First-principles data

DFT (LDA) gives a bilayer of α-In2Se3-type In2S3 (fourfold side up) on α-In2Se3-type In2S3 (fourfold side down) midway between AbBcA BaCcB and AbBcA CbAaC stacking (at +4% biaxial strain, sites lettered from the bottom, anions in capitals) (remark: not checked against measurements) a relative stacking energy (AbBcA BaCcB set to zero) of 33.10 meV per unit cell and a perpendicular distance between facing atomic planes of neighbouring layers of 2.823 Å.